{"formula": "cubic iridium (Ir)", "sg": "Fm-3m, #225", "case": "randomly distributed As_Ir substitutional defects, 2.9 per 100 lattice sites", "xc": "PBEsol", "shortest distance from As to the nearest As [Å]": 2.98, "shortest distance from As to the nearest Ir [Å]": 2.58, "shortest distance from Ir to the nearest Ir [Å]": 2.66}
{"formula": "cubic wolfram (W)", "sg": "Im-3m, #229", "case": "randomly distributed As_W substitutional defects, 3.0 per 100 lattice sites", "xc": "PBEsol", "shortest distance from As to the nearest As [Å]": 2.98, "shortest distance from As to the nearest W [Å]": 2.62, "shortest distance from W to the nearest W [Å]": 2.67}